Q: What does ωB97X-D3(BJ) give for gaseous InFI2⁻ (doublet, anion of: fluorodiiodoindium)?
A: The In-F distance is 2.015 Å, the In-I distance (center to ligand) is 2.754 Å, the F-In-I angle is 106 degrees and the I-In-I angle is 110 degrees.

Q: What does ωB97X-D3(BJ) give for the gas-phase ligand exchange InF3 + Al(CH3)2Cl → InClF2 + Al(CH3)2F?
A: The In-F distance (reacting bond in the first reactant) is 1.92 Å, the In-F Mayer bond order (reacting bond in the first reactant) is 0.91, the Hirshfeld charge on the In in the first reactant is 0.99 e, the Al-Cl distance (reacting bond in the second reactant) is 2.11 Å, the Al-Cl Mayer bond order (reacting bond in the second reactant) is 1.14 and the Hirshfeld charge on the Al in the second reactant is 0.58 e.

Q: What does ωB97X-D3(BJ) give for gaseous InF2(NH2) (name: amidodifluoroindium)?
A: The In-F distance (center to ligand) is 1.938 Å, the In-N distance is 1.990 Å, the F-In-F angle is 112 degrees and the F-In-N angle is 124 degrees.

Task: estimate the ωB97X-D3(BJ) result for gaseous InF(NH2)⁺ (singlet, cation of: amidofluoroindium).
Answer: In-F distance 1.856 Å, In-N distance 1.938 Å and F-In-N angle 173 degrees

Task: estimate the ωB97X-D3(BJ) result for the InClF2···AlCl2F product complex formed by gas-phase ligand exchange between InF3 and AlCl3 (singlet).
Answer: In-F distance (bond that the reaction breaks) 4.14 Å, In-F Mayer bond order (bond that the reaction breaks) 0.00, Al-Cl distance (bond that the reaction breaks) 4.67 Å, Al-Cl Mayer bond order (bond that the reaction breaks) 0.00, In-Cl distance (bond that the reaction forms) 2.27 Å and In-Cl Mayer bond order (bond that the reaction forms) 1.11

Task: estimate the ωB97X-D3(BJ) result for the gas-phase conversion of InF3 to InF2I via protonolysis by HI with release of HF.
Answer: In-F distance (reacting bond in the first reactant) 1.92 Å, In-F Mayer bond order (reacting bond in the first reactant) 0.91, Hirshfeld charge on the In in the first reactant 0.99 e, H-I distance (reacting bond in the second reactant) 1.61 Å and H-I Mayer bond order (reacting bond in the second reactant) 0.99

Task: estimate the ωB97X-D3(BJ) result for gaseous InFBr2⁺ (doublet, cation of: dibromofluoroindium).
Answer: In-F distance 1.875 Å, In-Br distance (center to ligand) 2.468 Å, Br-In-Br angle 74 degrees, smallest Br-In-F angle 142 degrees and largest Br-In-F angle 143 degrees

Q: What does PBE0-D3(BJ) give for gaseous InF3(NHMe2)?
A: The In-F distance (centre to ligand) is 1.954 Å, the In-N distance (centre to ligand) is 2.251 Å, the intrinsic atomic orbital charge on the central In is 1.59 e and the Bader charge on the central In is 2.04 e.

Q: What does ωB97X-D3(BJ) give for gaseous InF(NH2) (name: amidofluoroindium)?
A: The In-F distance is 1.972 Å, the In-N distance is 2.059 Å and the F-In-N angle is 112 degrees.

Task: estimate the ωB97X-D3(BJ) result for the product complex of the gas-phase ligand exchange InF3 + Al(CH3)2Cl → InClF2 + Al(CH3)2F (singlet).
Answer: In-F distance (bond that the reaction breaks) 4.03 Å, In-F Mayer bond order (bond that the reaction breaks) 0.00, Al-Cl distance (bond that the reaction breaks) 4.72 Å, Al-Cl Mayer bond order (bond that the reaction breaks) 0.00, In-Cl distance (bond that the reaction forms) 2.29 Å and In-Cl Mayer bond order (bond that the reaction forms) 1.04

Q: What does PBE0-D3(BJ) give for gaseous InF3(OMe2)?
A: The In-F distance (centre to ligand) is 1.941 Å, the In-O distance (centre to ligand) is 2.218 Å, the intrinsic atomic orbital charge on the central In is 1.64 e and the Bader charge on the central In is 2.09 e.

Task: estimate the ωB97X-D3(BJ) result for gaseous InFCl2⁺ (doublet, cation of: dichlorofluoroindium).
Answer: In-F distance 1.868 Å, In-Cl distance (center to ligand) 2.343 Å, Cl-In-Cl angle 71 degrees, smallest Cl-In-F angle 144 degrees and largest Cl-In-F angle 145 degrees